Q: What does r2SCAN give for K2ZrIrO6 [No. 225]?
A: The E_form is -2.06 eV atom⁻¹.

Q: What does r2SCAN give for Mg2Cu2BeSi [No. 63]?
A: The E_form is -0.17 eV atom⁻¹.

Q: What does r2SCAN give for Sc2Be2P [No. 166]?
A: The E_form is -0.70 eV atom⁻¹.

Q: What does r2SCAN give for Ba2Mn3ZnP4 [No. 21]?
A: The E_form is -0.98 eV atom⁻¹.

Q: What does r2SCAN give for CrOs [Pm-3m]?
A: The E_form is 0.21 eV atom⁻¹.

Q: What does r²SCAN+U give for K2FeVO5 [C2]?
A: The E_form is -2.13 eV atom⁻¹.

Q: What does r2SCAN give for CoBe4Si [F-43m]?
A: The E_form is -0.15 eV atom⁻¹.

Task: estimate the r2SCAN result for NaCo2S2 [P-3m1].
Answer: E_form -0.62 eV atom⁻¹

Task: estimate the r²SCAN+U result for LiNiScV2O8 [No. 8].
Answer: E_form -2.54 eV atom⁻¹

Q: What does r2SCAN give for Cs3LiBS4 [No. 12]?
A: The E_form is -1.18 eV atom⁻¹.

Task: estimate the r2SCAN result for Ti3Hg2Cd3B4 [No. 187].
Answer: E_form -0.55 eV atom⁻¹

As measured, VOCl2 (Immm) has a formation enthalpy of -165 kcal/mol (298 K).
Task: estimate the r²SCAN+rVV10 result for VOCl2 [No. 44].
Answer: E_form -1.99 eV atom⁻¹